Calculations on the (010) surface plane of SrRhBi [P21/m] (6.8 Å film) with DFT (PBEsol) yield a density of states within about 0.2 eV of the Fermi energy of 0.917 states/eV per atom.

Calculations on P_Bi in SrPd2Bi [R-3m] (1 in 8) with r2SCAN meta-GGA yield an energy of substitution of -0.08 eV.

With PET-OMAD-S (machine-learned potential), we obtain for Sc2Au3Ag [P4mm] a compression modulus of 120 GPa.

With DFT (PBEsol), we obtain for neutral V_Sn in Ta3Sn [P4/mmm] (32-atom cell, Ta-rich) a ΔE_f of 3.03 eV.

Calculations on neutral Mg_Ni in Mg3Ni2Ga [Fd-3m] (24-atom cell) with DFT-LDA yield a density of states within about 0.4 eV of the Fermi energy of 0.413 states/eV per atom.

Calculations on Se_S (site 1 of 2) in ZrS2 [P63mc] (1 in 16) with rVV10 yield an energy of substitution of 0.61 eV.

With DFT (PBEsol), we obtain for Fe5Pt3 [Cmmm] a density of states within about 0.4 eV of the Fermi energy of 1.020 states/eV per atom, a spin polarisation in the vicinity of the Fermi level of -30.55 % and a largest on-site spin moment of 2.774 μB.

Calculations on neutral V_Cl in Fr2LiInCl6 [Fm-3m] (30-atom cell) with DFT (PBEsol) yield a calculated widest DOS gap near the Fermi level E_F of 1.722 eV and a calculated gap between the highest occupied and lowest unoccupied levels of 0.118 eV.

With PET-OMAD-S (machine-learned potential), we obtain for MgHf3N [Cmcm] a polycrystalline shear modulus in the Voigt-Reuss-Hill approximation of 62.78 GPa, an aggregate Young's modulus Y (VRH) of 158.7 GPa, an isotropic Poisson ratio (VRH) of 0.264, an isotropic aggregate V_P of 4.234 km/s, an isotropic aggregate V_S of 2.398 km/s and an elastic Debye temperature θ_D of 306.1 K.

Calculations on ordered Mg1.5Zn0.5In [P4/mmm] with MACE-MPA-0 (machine-learned potential) yield a compression modulus of 41 GPa.

Calculations on a neutral Se-on-Te antisite (site 3 of 6) in Bi4Sb2Se3Te6 [P3m1] (60-atom cell, from the pure elements) with SevenNet-0+D3(BJ) (machine-learned potential) yield a ΔE_f of -0.20 eV.

With r2SCAN meta-GGA, we obtain for the (0001) surface plane of IrCu2 [P-3m1] (12.6 Å film) a surface energy γ of 1.94 J m⁻².

Calculations on Ir6Zn3Al2Ga [Cmmm] with DFT-LDA yield a density of states within about 0.4 eV of the Fermi energy of 0.300 states/eV per atom.

With DFT (PBEsol), we obtain for a (010) thin film of MgOsO4 (about 13 Å thick ({110} on the underlying tetragonal axes), with S for the outermost O) (remark: doubtful: the result may have an error that comes from the set-up or the analysis) a largest on-site spin moment of 0.632 μB.

With N12, we obtain for N substituting for O (site 1 of 2) in Sr2MnAsO6 [I4/m] (1 in 24) a calculated gap between the highest occupied and lowest unoccupied levels of 0.000 eV.

Calculations on the (100) surface of SrPdCuGe2 [I-4m2] (6.5 Å film) with HSE12 yield a density of states within about 0.2 eV of the Fermi energy of 0.409 states/eV per atom.

Calculations on neutral Se_Te in SrLaTeSe [R3m] (28-atom cell, from the pure elements) with HSE06 hybrid DFT (remark: doubtful: it includes the strain energy of another functional's geometry) yield a ΔE_f of -0.58 eV.

Calculations on the (010) surface plane of MgTiAu4 [Cmmm] (12.9 Å film) with r2SCAN meta-GGA yield a density of states within about 0.2 eV of the Fermi energy of 0.672 states/eV per atom.

Calculations on SrMo8C9 [R3m] (close pair) with HSE12 yield a density of states within about 0.4 eV of the Fermi energy of 0.249 states/eV per atom.

With r2SCAN meta-GGA, we obtain for NiCuAl2 [P4/mmm] a volume per atom of 12.3 Å3/atom.

With PET-MAD-S 1.6 (machine-learned potential), we obtain for Pb6TeSe3Br4 [P1] a volume per atom of 36.4 Å3/atom.

With HSE06 hybrid DFT, we obtain for AlBNP [Pmc21] a calculated widest DOS gap near the Fermi level E_F of 1.587 eV and a calculated gap between the highest occupied and lowest unoccupied levels of 1.587 eV.

Calculations on Te substituting for Br in Ba2CN2Br2 [C2/m] (1 in 8) with HISS yield a calculated widest DOS gap near the Fermi level E_F of 3.020 eV, a calculated gap between the highest occupied and lowest unoccupied levels of 1.736 eV, a total spin magnetic moment of the cell of 1 μB and a largest on-site spin moment of 0.679 μB.

With BEEF-vdW, we obtain for L21 ZrNi2Ga a density of states within about 0.2 eV of the Fermi energy of 0.816 states/eV per atom and an average v_F of 3.205 10⁵ m/s.

Calculations on Sn_Ta (4-fold site) in Ta5B2P [Fmmm] (1 in 20) with r2SCAN+rVV10 yield a density of states within about 0.4 eV of the Fermi energy of 0.302 states/eV per atom.

Calculations on Zr2VTe6 [C2/m] with r2SCAN+D3(BJ) yield a calculated band gap of 0.00 eV.

With r2SCAN meta-GGA, we obtain for Pd_Au in MgYAuCu [F-43m] (1 in 8) a unit-cell parameter a of 6.758 Å, an average nearest-neighbor distance at the 8-coordinate dopant site of 2.901 Å and a relative change in volume per atom of -0.467 %.

With DFT (PBEsol), we obtain for Y6Rh5Pd [Cmmm] a density of states within about 0.4 eV of the Fermi energy of 0.497 states/eV per atom, a polycrystalline shear modulus in the Voigt-Reuss-Hill approximation of 35.21 GPa, an aggregate Young's modulus Y (VRH) of 96.04 GPa, an isotropic Poisson ratio (VRH) of 0.364, an isotropic aggregate V_P of 4.491 km/s and an isotropic aggregate V_S of 2.077 km/s.

With DFT-LDA, we obtain for the (100) surface of Cu4Zn4Al [I4/mmm] (7.8 Å film) (remark: doubtful: it includes the strain energy of another functional's geometry) a surface energy γ of 1.58 J m⁻².

Calculations on neutral V_Nb in FeNbF6 [Fm-3m] (32-atom cell) with r2SCAN meta-GGA yield an average outward breathing displacement of the defect's nearest neighbours of 0.244 Å and a largest displacement magnitude among host-lattice atoms of 0.244 Å.

With SCAN+rVV10, we obtain for the (11-20) surface plane of CaBi2O6 [P-31m] (5.5 Å film) (remark: doubtful: it includes the strain energy of another functional's geometry) a surface energy γ of 1.20 J m⁻².

With DFT (PBEsol), we obtain for the (001) surface of TaNb11 [Immm] (14.8 Å film) a calculated band gap of 0.00 eV.